Calculated properties

1. InGaZnO<sub>4</sub> in the amorphous phase, In atom (neighbours O at 2.12, 2.13, 2.15, 2.19, 2.29 and 2.37 Å; nearest metal Ga at 3.08 Å; 3.29 Å from the defect) at interstitial H (charge 0; as H on metal; nearest metals Zn at 1.7 Å, Zn at 2.0 Å, Ga at 2.7 Å, Zn at 2.9 Å and In at 3.2 Å): DFT-r2SCAN (remark: a learned potential made the glass; this method's Ga and In couplings were 30 to 70% too small in two measured radicals; the isotropic part lacks core polarization; this form is never the stable one in HSE06) ¹¹⁵In Fermi contact hyperfine coupling -26.0 MHz, ¹¹⁵In hyperfine interaction along the principal axis of weakest coupling -24.8 MHz, ¹¹⁵In hyperfine coupling tensor principal component (intermediate in magnitude) -26.1 MHz, principal value of A(¹¹⁵In) with the largest magnitude -27.0 MHz
2. amorphous In-Ga-Zn oxide (In:Ga:Zn = 2:1:1), In atom (neighbours O at 2.10, 2.11, 2.12, 2.18 and 2.19 Å; nearest metal In at 3.07 Å; 4.87 Å from the defect) at an O vacancy (charge +1; the missing O was bonded to 2 In and 2 Zn; nearest metals In at 2.1 Å, Zn at 2.2 Å, In at 2.3 Å, Zn at 2.5 Å and Zn at 3.5 Å): HSE06 on r2SCAN geometries (remark: not checked against measurements; a learned potential made the glass; it may ionize in a larger cell; this method's Ga and In couplings were 30 to 70% too small in two measured radicals; the isotropic part lacks core polarization; this form is never the stable one in HSE06) ¹¹⁵In Fermi contact hyperfine coupling 66.9 MHz, ¹¹⁵In hyperfine interaction along the principal axis of weakest coupling 65.3 MHz, ¹¹⁵In hyperfine coupling tensor principal component (intermediate in magnitude) 65.5 MHz, principal value of A(¹¹⁵In) with the largest magnitude 70.0 MHz
3. amorphous In-Ga oxide (In:Ga = 3:1), In atom (neighbours O at 2.02, 2.05, 2.12 and 2.18 Å; nearest metal Ga at 3.11 Å; 2.12 Å from the defect) at an O vacancy (charge +1; the missing O was bonded to 3 In and 1 Ga; nearest metals In at 2.1 Å, In at 2.1 Å, Ga at 2.4 Å, In at 2.6 Å and In at 3.6 Å): DFT-r2SCAN (remark: not checked against measurements; a learned potential made the glass; it may ionize in a larger cell; this method's Ga and In couplings were 30 to 70% too small in two measured radicals; the isotropic part lacks core polarization; this form is never the stable one in HSE06) ¹¹⁵In Fermi contact hyperfine coupling 807 MHz, ¹¹⁵In hyperfine interaction along the principal axis of weakest coupling 771 MHz, ¹¹⁵In hyperfine coupling tensor principal component (intermediate in magnitude) 776 MHz, principal value of A(¹¹⁵In) with the largest magnitude 873 MHz
4. amorphous indium gallium zinc oxide with an atomic ratio of In:Ga:Zn = 2:3:1, In atom (neighbours O at 2.06, 2.10, 2.10, 2.12 and 2.27 Å; nearest metal Zn at 2.99 Å; 5.24 Å from the defect) at an O vacancy (charge +1; the missing O was bonded to 2 Ga and 1 Zn; nearest metals Ga at 1.8 Å, Zn at 2.1 Å, Ga at 2.2 Å, Zn at 2.8 Å and Ga at 3.2 Å): HSE06 on r2SCAN geometries (remark: not checked against measurements; a learned potential made the glass; it may ionize in a larger cell; this method's Ga and In couplings were 30 to 70% too small in two measured radicals; the isotropic part lacks core polarization; this form is never the stable one in HSE06) ¹¹⁵In Fermi contact hyperfine coupling 153 MHz, ¹¹⁵In hyperfine interaction along the principal axis of weakest coupling 148 MHz, ¹¹⁵In hyperfine coupling tensor principal component (intermediate in magnitude) 148 MHz, principal value of A(¹¹⁵In) with the largest magnitude 162 MHz
5. amorphous indium gallium zinc oxide with an atomic ratio of In:Ga:Zn = 1:2:1, In atom (neighbours O at 2.09, 2.12, 2.16, 2.18, 2.19 and 2.21 Å; nearest metal Ga at 2.92 Å; 3.28 Å from the defect) at interstitial H (charge 0; as H on metal; nearest metals Zn at 1.8 Å, Ga at 2.2 Å, In at 3.2 Å, In at 3.3 Å and Ga at 3.3 Å): DFT-r2SCAN (remark: a learned potential made the glass; the structure isn't a minimum in HSE06; this method's Ga and In couplings were 30 to 70% too small in two measured radicals; the isotropic part lacks core polarization; this form is never the stable one in HSE06) ¹¹⁵In Fermi contact hyperfine coupling -33.9 MHz, ¹¹⁵In hyperfine interaction along the principal axis of weakest coupling -32.7 MHz, ¹¹⁵In hyperfine coupling tensor principal component (intermediate in magnitude) -34.0 MHz, principal value of A(¹¹⁵In) with the largest magnitude -35.0 MHz
6. amorphous indium gallium zinc oxide with an atomic ratio of In:Ga:Zn = 4:1:1, metal with the most spin at an O vacancy (charge +1): DFT-r2SCAN (remark: not checked against measurements; a learned potential made the glass; this method's Ga and In couplings were 30 to 70% too small in two measured radicals; the isotropic part lacks core polarization; such forms are almost never the stable ones; most sites may ionize in a larger cell) isotropic ¹¹⁵In hyperfine coupling (mean over 9 sites where that is In) 2587 MHz, ¹¹⁵In contact hyperfine constant (min over sites where that atom is In, N = 9) 1280 MHz, isotropic hyperfine coupling constant (hfcc) of indium-115, maximum for the 9 sites in which that atom is indium 6206 MHz, scatter (1σ) of the isotropic ¹¹⁵In hyperfine coupling (over 9 sites where that is In) 1535 MHz, isotropic ¹¹⁵In hyperfine coupling (mean over the 4 sites where it's bonded to 4 O) 2580 MHz, isotropic ¹¹⁵In hyperfine coupling (mean over the 4 sites where it's bonded to 5 O) 1689 MHz
7. amorphous In-Ga-Zn oxide (In:Ga:Zn = 3:1:1), In atom (neighbours O at 2.05, 2.11, 2.21 and 2.27 Å; nearest metal Zn at 2.79 Å; 2.06 Å from the defect) with the most spin in its sphere at an O vacancy (charge +1; the missing O was bonded to 2 In and 2 Zn; nearest metals Zn at 1.7 Å, In at 2.1 Å, Zn at 2.3 Å, In at 2.4 Å and In at 3.8 Å): DFT-r2SCAN (remark: not checked against measurements; a learned potential made the glass; it may ionize in a larger cell; this method's Ga and In couplings were 30 to 70% too small in two measured radicals; the isotropic part lacks core polarization; this form is never the stable one in HSE06) ¹¹⁵In Fermi contact hyperfine coupling 2434 MHz, ¹¹⁵In hyperfine interaction along the principal axis of weakest coupling 2375 MHz, ¹¹⁵In hyperfine coupling tensor principal component (intermediate in magnitude) 2376 MHz, principal value of A(¹¹⁵In) with the largest magnitude 2552 MHz
8. amorphous In-Ga-Zn oxide (In:Ga:Zn = 1:1:2), In atom (neighbours O at 2.13, 2.16, 2.18 and 2.24 Å; nearest metal Zn at 3.23 Å; 1.96 Å from the defect) with the most spin in its sphere at an O vacancy (charge +1; the missing O was bonded to 2 In and 2 Zn; nearest metals Zn at 1.9 Å, In at 2.0 Å, In at 2.5 Å, Zn at 3.0 Å and Ga at 3.4 Å): HSE06 on r2SCAN geometries (remark: not checked against measurements; a learned potential made the glass; this method's Ga and In couplings were 30 to 70% too small in two measured radicals; the isotropic part lacks core polarization; this form is never the stable one in HSE06) ¹¹⁵In Fermi contact hyperfine coupling 3277 MHz, ¹¹⁵In hyperfine interaction along the principal axis of weakest coupling 3191 MHz, ¹¹⁵In hyperfine coupling tensor principal component (intermediate in magnitude) 3194 MHz, principal value of A(¹¹⁵In) with the largest magnitude 3446 MHz
9. amorphous In-Zn oxide (In:Zn = 2:1), In atom (neighbours O at 2.02, 2.07, 2.10, 2.29 and 2.37 Å; nearest metal Zn at 2.78 Å; 2.72 Å from the defect) at an O vacancy holding one H (charge 0; as H on metal; the missing O was bonded to 3 In; nearest metals In at 2.0 Å, In at 2.0 Å, In at 2.7 Å, In at 3.4 Å and In at 3.5 Å): HSE06 on r2SCAN geometries (remark: not checked against measurements; a learned potential made the glass; it may ionize in a larger cell; this method's Ga and In couplings were 30 to 70% too small in two measured radicals; the isotropic part lacks core polarization; this form is never the stable one in HSE06) ¹¹⁵In Fermi contact hyperfine coupling -36.3 MHz, ¹¹⁵In hyperfine interaction along the principal axis of weakest coupling -21.7 MHz, ¹¹⁵In hyperfine coupling tensor principal component (intermediate in magnitude) -43.6 MHz, principal value of A(¹¹⁵In) with the largest magnitude -43.7 MHz
10. In<sub>2</sub>O<sub>3</sub> in the amorphous phase, In atom (neighbours O at 2.10, 2.14, 2.20, 2.21 and 2.32 Å; nearest metal In at 3.25 Å; 4.85 Å from the defect) at an O vacancy (charge +1; the missing O was bonded to 4 In; nearest metals In at 1.9 Å, In at 2.2 Å, In at 2.2 Å, In at 2.7 Å and In at 4.0 Å): HSE06 on r2SCAN geometries (remark: not checked against measurements; a learned potential made the glass; it may ionize in a larger cell; this method's Ga and In couplings were 30 to 70% too small in two measured radicals; the isotropic part lacks core polarization; this form is never the stable one in HSE06) ¹¹⁵In Fermi contact hyperfine coupling 91.0 MHz, ¹¹⁵In hyperfine interaction along the principal axis of weakest coupling 88.0 MHz, ¹¹⁵In hyperfine coupling tensor principal component (intermediate in magnitude) 89.0 MHz, principal value of A(¹¹⁵In) with the largest magnitude 96.0 MHz
11. amorphous indium gallium zinc oxide with an atomic ratio of In:Ga:Zn = 1:1:4, In atom (neighbours O at 2.07, 2.08, 2.10, 2.15 and 2.19 Å; nearest metal Ga at 2.86 Å; 2.41 Å from the defect) at an O vacancy (charge +1; the missing O was bonded to 1 In and 3 Zn; nearest metals Zn at 1.7 Å, Zn at 1.7 Å, Zn at 1.9 Å, In at 2.4 Å and Ga at 3.6 Å): DFT-r2SCAN (remark: not checked against measurements; a learned potential made the glass; this method's Ga and In couplings were 30 to 70% too small in two measured radicals; the isotropic part lacks core polarization; this form is never the stable one in HSE06) ¹¹⁵In Fermi contact hyperfine coupling -49.4 MHz, ¹¹⁵In hyperfine interaction along the principal axis of weakest coupling -45.1 MHz, ¹¹⁵In hyperfine coupling tensor principal component (intermediate in magnitude) -51.3 MHz, principal value of A(¹¹⁵In) with the largest magnitude -52.0 MHz
12. amorphous ternary oxide containing indium and zinc in a mole ratio of 1 to 2, In atom (neighbours O at 2.10, 2.16, 2.20 and 2.37 Å; nearest metal Zn at 2.94 Å; 1.84 Å from the defect) with the most spin in its sphere at an O vacancy (charge +1; the missing O was bonded to 2 In and 2 Zn; nearest metals In at 1.8 Å, Zn at 2.0 Å, In at 2.6 Å, Zn at 3.0 Å and Zn at 3.0 Å): DFT-r2SCAN (remark: not checked against measurements; a learned potential made the glass; this method's Ga and In couplings were 30 to 70% too small in two measured radicals; the isotropic part lacks core polarization; this form is never the stable one in HSE06) ¹¹⁵In Fermi contact hyperfine coupling 2653 MHz, ¹¹⁵In hyperfine interaction along the principal axis of weakest coupling 2571 MHz, ¹¹⁵In hyperfine coupling tensor principal component (intermediate in magnitude) 2574 MHz, principal value of A(¹¹⁵In) with the largest magnitude 2814 MHz